r²SCAN run on Cu2Pd in Fd-3m finished: DOS within ~0.2 eV of E_F = 0.316 states/eV per atom
rev-vdW-DF2 run on Ag2Al in P-62m finished: DOS within ~0.2 eV of E_F = 0.280 states/eV per atom
GGA-PBEsol run on MgY3N in Pmmm finished: DOS within ~0.2 eV of E_F = 0.785 states/eV per atom, Voigt–Reuss–Hill shear modulus = 38.74 GPa, E_VRH = 96.18 GPa, Drude plasma energy ħω_p averaged over directions = 3.098 eV, ρ × λ (directional average) = 18.58 10⁻¹⁶ Ω m², Poisson's ratio ν_H in the Hill approximation = 0.241
LDA run on HfSnTi2 in Cmcm, on the lattice of Ti2TaSn finished: DOS within ~0.2 eV of E_F = 0.766 states/eV per atom
LDA run on Mg4ZrAg in P4/mmm finished: DOS within ~0.2 eV of E_F = 0.531 states/eV per atom
GGA-PBEsol run on B4LuY3 in Cm, +0.8% biaxial strain in the (001) plane finished: DOS within ~0.2 eV of E_F = 0.642 states/eV per atom, strain energy = 1.481 meV atom⁻¹, average in-plane stress (σ_xx + σ_yy)/2 (tensile > 0) = 1.611 GPa
GGA-PBEsol run on TaNb4Mo in Cmmm, +1% uniaxial strain along [100] finished: DOS within ~0.2 eV of E_F = 1.187 states/eV per atom, strain energy = 1.101 meV atom⁻¹, tension-positive uniaxial stress = 2.034 GPa
WC run on CuMgScZn in F-43m finished: DOS within ~0.2 eV of E_F = 0.533 states/eV per atom, mean Fermi speed = 5.356 10⁵ m/s
GAM run on Cu8NiPt in P4/m (remark: doubtful) finished: DOS within ~0.2 eV of E_F = 0.439 states/eV per atom
GGA-PBEsol run on B11 CuTi, +2.4% biaxial strain in the (100) plane finished: DOS within ~0.2 eV of E_F = 0.614 states/eV per atom, mean Fermi speed = 3.923 10⁵ m/s, strain energy = 8.425 meV atom⁻¹, average in-plane stress (σ_xx + σ_yy)/2 (tensile > 0) = 3.939 GPa
r²SCAN+D3(BJ)+SOC run on Mo3TaTi2 in P3m1 finished: DOS within ~0.2 eV of E_F = 1.035 states/eV per atom
HSE run on RhSbV in F-43m, at 5 GPa finished: DOS within ~0.2 eV of E_F = 0.449 states/eV per atom, DOS spin polarization near E_F = 39.84 %, maximum local spin moment = 1.464 Bohr magnetons
r²SCAN+D3(BJ) run on CaCu2Sn2 in C2/m, -1.5% uniaxial strain along [001] finished: DOS within ~0.2 eV of E_F = 0.356 states/eV per atom, strain energy = 1.495 meV atom⁻¹, tension-positive uniaxial stress = -1.518 GPa
GGA-PBEsol run on Al8Ga in I4/mmm finished: DOS within ~0.2 eV of E_F = 0.413 states/eV per atom
r²SCAN run on ScSnTe in P4/nmm finished: DOS within ~0.2 eV of E_F = 0.453 states/eV per atom
GGA-PBEsol run on PPd2 in Fm-3m, on the lattice of Cu2P finished: DOS within ~0.2 eV of E_F = 0.598 states/eV per atom, mean Fermi speed = 6.277 10⁵ m/s, Drude plasma energy ħω_p averaged over directions = 7.354 eV, ρ × λ (directional average) = 6.502 10⁻¹⁶ Ω m²
r²SCAN run on Pd2Ti3 in I4/mmm finished: DOS within ~0.2 eV of E_F = 1.076 states/eV per atom, Drude plasma energy ħω_p averaged over directions = 3.696 eV, Drude plasma frequency for light polarized in the basal plane = 4.093 eV, free-carrier plasma energy in the c direction = 2.735 eV, ρ × λ (directional average) = 11.49 10⁻¹⁶ Ω m², ρλ perpendicular to the c-axis = 9.537 10⁻¹⁶ Ω m²
revTPSS run on CuNi4Ti in F-43m, on the lattice of ScNi4Cu (remark: doubtful) finished: DOS within ~0.2 eV of E_F = 0.658 states/eV per atom
GGA-PBEsol run on Ti3WIn2 in P4/mmm finished: DOS within ~0.2 eV of E_F = 0.629 states/eV per atom, Voigt–Reuss–Hill shear modulus = 59.96 GPa, E_VRH = 155.9 GPa, elastic stiffness c11 = 201.9 GPa, elastic stiffness c12 = 112.5 GPa, elastic stiffness c13 = 102.5 GPa
HSE06+D3(BJ) run on Se2Te2TiZr in P3m1, -1% uniaxial strain along [11-20] finished: DOS within ~0.2 eV of E_F = 0.215 states/eV per atom, strain energy = 0.783 meV atom⁻¹, tension-positive uniaxial stress = -0.970 GPa
r²SCAN run on Ag5Sn in R32, +3.6% biaxial strain in the (10-10) plane, other dimensions held finished: DOS within ~0.2 eV of E_F = 0.276 states/eV per atom, strain energy = 26.58 meV atom⁻¹, average in-plane stress (σ_xx + σ_yy)/2 (tensile > 0) = 5.843 GPa
GGA-PBEsol run on NPSc2 in P4/mmm, at 4.5 GPa finished: DOS within ~0.2 eV of E_F = 0.079 states/eV per atom
r²SCAN+rVV10 run on Ca2MnO2Cl2 in I4/mmm finished: DOS within ~0.2 eV of E_F = 0.221 states/eV per atom, DOS spin polarization near E_F = -73.17 %, maximum local spin moment = 4.090 Bohr magnetons
r²SCAN run on ordered W0.5Mo0.5O2 in Imm2 finished: DOS within ~0.2 eV of E_F = 0.442 states/eV per atom